Computed values

We ran r2SCAN+rVV10 on Rb3CaSn2Br9 (P-3m1) and found that its nearest neighbours (Ca–Br) is 2.82 Å, its nearest neighbours (Sn–Br) is 2.87 Å and its nearest neighbours (Rb–Br) is 3.89 Å.

We ran r2SCAN+rVV10 on rhombohedral BaSrPtSi (R3m, rhombohedral) and found that its bulk modulus is 22 GPa.

When cubic PuMgRuRh (F-43m, cubic) is calculated with DFT (r2SCAN), the interband ε2 (0.5 eV) is 48, the interband ε2 (0.75 eV) is 41, the interband ε2 (1 eV) is 43, the interband ε2 (1.25 eV) is 40, the interband ε2 (1.5 eV) is 28 and the interband ε2 (2 eV) is 22.

We ran DFT (r2SCAN) on monoclinic Ba2HfF8 (Cm, monoclinic) and found that its elastic constant (C46) is -4.0 GPa.

When monoclinic Ni4Au2Si7 (C2/m, monoclinic) is calculated with DFT (r2SCAN), the mean Bader basin volume (Ni) is 12.7 Å³, the mean Bader basin volume (Au) is 20.4 Å³ and the mean Bader basin volume (Si) is 12.5 Å³.

We ran r2SCAN+U+rVV10 on rhombohedral CuNiF2 (R-3m, rhombohedral) (remark: metallic, and in good metals electrons carry most of the heat) and found that its bulk over shear modulus is 2.89, its longitudinal sound speed is 3.16 km/s, its transverse sound speed is 1.54 km/s, its mean sound speed is 1.73 km/s, its Debye temperature is 214 K and its minimum lattice thermal conductivity is 0.60 W/(m K).

When TlAg2SrCl8 (P2/m) is calculated with r2SCAN+rVV10 shifted to the HSE06 gap, the refractive index at long wavelengths is 2.99, the electronic permittivity is 8.92, the refractive index at 589 nm is 2.15, the birefringence at long wavelengths is 2.181, the birefringence at 589 nm is 1.059 and the onset of direct absorption at 1 per μm is 0.70 eV.

We ran r2SCAN+rVV10 on monoclinic Sr2InBiP (P2_1/m, monoclinic) and found that its resistivity times mean free path along worst axis is 80.0 ×10⁻¹⁶ Ω m².

We ran DFT (r2SCAN) on V2WCr (P4/mmm) and found that its colour CIELAB (L*) is 81, its colour CIELAB (a*) is -1, its colour CIELAB (b*) is 0.00 and its colour CIELAB (C*) is 1.

We ran r2SCAN shifted to the HSE06 gap on monoclinic Na2SmSbS4 (P2/m, monoclinic) and found that its refractive index at long wavelengths is 2.65, its electronic permittivity is 7.04, its refractive index at 589 nm is 2.96, its birefringence at long wavelengths is 0.254, its birefringence at 589 nm is 0.405 and its onset of direct absorption at 1 per μm is 2.37 eV.

We ran DFT (r2SCAN) on orthorhombic La3Ag3Al8 (Immm, orthorhombic) and found that its electrons per atom (filled shells, La 5d) is 2.4, its band centre from the Fermi level (filled shells, La 5d) is -2.36 eV, its electrons per atom (filled shells, La 4f) is 0.1, its band centre from the Fermi level (filled shells, La 4f) is -1.79 eV, its electrons per atom (filled shells, Ag 4d) is 9.7 and its band centre from the Fermi level (filled shells, Ag 4d) is -5.48 eV.

When rhombohedral CrSiTe3 (R-3, rhombohedral) is calculated with r2SCAN+rVV10, the band centre from the valence band top (filled shells, Te 5p) is -2.57 eV.